Simulation summary

According to HSE06, orthorhombic FeZn2 in Cmcm, No. 63 has a magnetic moment of 0.91 Bohr magnetons per atom.

According to PBEsol, the (010) face of monoclinic Co2V2O7 in C2/m, No. 12 (thickness t = 8.5 Å) has a magnetic moment of 0.55 Bohr magnetons per atom.

According to optPBE-vdW, the (100) surface of WCo2Ni in I-4m2 (5.3 Å film) has a magnetic moment of 0.41 Bohr magnetons per atom.

According to PBEsol, the (001) face of orthorhombic BaAu2VSe4 in I222, No. 23 (thickness t = 8.3 Å) has a magnetic moment of 0.12 Bohr magnetons per atom.

According to r²SCAN, the (0001) face of rhombohedral Fe2Co2Ge in R-3m, No. 166 (thickness t = 4.1 Å) has a magnetic moment of 1.81 Bohr magnetons per atom.

At the r2SCAN+rVV10 level, orthorhombic CoSi in Pnma, No. 62 shows a magnetic moment of 0.23 Bohr magnetons per atom.

According to HSE06, tetragonal Ba2TmCu3O6 in P4/mmm, No. 123 has a magnetic moment of 0.33 Bohr magnetons per atom.

At the LDA level, a (100) film of NbNi8 (slab thickness ca. 11 Å, Miller indices {110} in the underlying cubic lattice, Cu substitution at the outermost Ni positions) (remark: doubtful: the smearing may have much effect on the result) shows a magnetic moment of 0.00 Bohr magnetons per atom.

According to r2SCAN+D3(BJ), hexagonal Ti2CuAl3 in P63/mmc, No. 194 has a magnetic moment of 0.29 Bohr magnetons per atom.

According to LDA, the (110) face of orthorhombic ordered CoNiGe0.5Si1.5 in Fmm2, No. 42 (thickness t = 11.0 Å) has a magnetic moment of 0.00 Bohr magnetons per atom.

At the HISS level, the (001) face of tetragonal Fe4Pd4Ni in I4/mmm, No. 139 (thickness t = 5.4 Å) shows a magnetic moment of 1.76 Bohr magnetons per atom.

At the HSE12 level, a (010) film of Ru2Si (approx. thickness 8 Å, Co instead of the outermost Ru) shows a magnetic moment of 0.59 Bohr magnetons per atom.

According to PBEsol, monoclinic Sr4HfTi3O11 in Pm, No. 6 has a magnetic moment of 0.08 Bohr magnetons per atom.

At the HSE06 level, the (100) face of tetragonal EuIn2Ir4Ge4 in I-42m, No. 121 (thickness t = 10.4 Å) shows a magnetic moment of 0.69 Bohr magnetons per atom.

At the HSE06 level, the (110) face of tetragonal Fe2Pd3Au in P4/mmm, No. 123 (thickness t = 5.8 Å) shows a magnetic moment of 1.29 Bohr magnetons per atom.

At the rVV10 level, monoclinic Mo2VSe5Te in Cm, No. 8 shows a magnetic moment of 0.07 Bohr magnetons per atom.